DFT results

PBEsol+U predicts that Sr2CuF8 (space group C2/m) has a net moment of 0.09 μB/atom. DFT-PBEsol predicts that cubic RbKZnTe (rubidium potassium zinc telluride) (space group F-43m) has a Poisson's ratio (Hill average) of 0.284 and a longitudinal speed of sound in a polycrystal of 2.610 km/s. DFT-HSE06 predicts that tetragonal SrIn2S4 (strontium indium sulfide) (space group I422) has a computed smallest direct gap of 3.402 eV, a shear modulus (Hill average) of 17.82 GPa, a Young's modulus (Hill average) of 44.86 GPa, an elastic constant C11 of 47.67 GPa, an elastic constant C12 of 18.51 GPa and an elastic constant C13 of 12.66 GPa. MACE-MPA-0 (machine-learned potential) predicts that tetragonal intermetallic Fe4Co2PdNi (space group P4mm) (uniaxially strained by +2% along [110], zero transverse strain) (remark: doubtful: it relaxed to a cell whose proportions differ from the given one's by over 8%) has an energy relative to the unstrained cell of 4.187 meV/atom and a uniaxial stress, positive in tension of 5.368 GPa. DFT-PBEsol predicts that cubic intermetallic TaRu2In (space group Fm-3m) has a mean Fermi velocity of 2.765 10⁵ m/s. DFT-r2SCAN predicts that rhombohedral InHgAsSe (space group R3m) (+1.12% [1-100]/[11-20] shear strain) has a reflectance at 589 nm of 37.47 %, a refractive index at 589 nm of 3.741, an extinction coefficient at 589 nm of 1.206, a refractive index at 193 nm of 1.859 and an extinction coefficient at 193 nm of 1.872. DFT-PBEsol gives Sr2In6Cd (space group P-3m1) a density of states within about 0.2 eV of the Fermi level of 0.437 states/eV per atom. SOGGA11 predicts that orthorhombic intermetallic Co3Pb (space group Cmcm) has an energy of formation of 0.25 eV/atom.